1. hexagonal NbC8 (niobium carbide) (P6/mmm, #191): r2SCAN calculated band gap 0.00 eV
2. trigonal SrMgZnN2 (strontium magnesium zinc nitride) (P-3m1, #164): HSE06 calculated band gap 2.00 eV